According to dielectric-dependent r²SCAN hybrid on r²SCAN geometries, P on C's site at the C core of the basal 30° Shockley partial in SiC (space group P63mc) (4H polytype, Burgers vector 1/3⟨1-100⟩, line along ⟨11-20⟩, glide plane (0001), core structure: glide set, with its core atoms paired along the line, one defect per 12.3 Å of line) (remark: the same calculation in r2SCAN missed its lab check in Si) has a binding energy to the dislocation in charge state +1 (positive = attractive) of 1.32 eV.